First-principles data

formula	method	remark	rate per path of descending the step by a hop (25 °C) [s⁻¹]	rate per path of descending the step by a hop (100 °C) [s⁻¹]	rate per path of descending the step by a hop (250 °C) [s⁻¹]	rate per path of descending the step by a hop (400 °C) [s⁻¹]
a single Mn adatom at a B step (with a triangular microfacet) of Ag(111)	transition-state theory on PBEsol with r2SCAN+rVV10's prefactor	the same calculation in r2SCAN+rVV10 missed its lab check on barriers	26000	990000	6.3e+07	6.3e+08
single Mn adatom at a close-packed step on vicinal Al(100)	transition-state theory on RPBE with r2SCAN+rVV10's prefactor	the same calculation in r2SCAN+rVV10 missed its lab check on barriers; the adatom is metastable, as it's lower once it enters or rearranges the surface	9e-05	0.22	1500	210000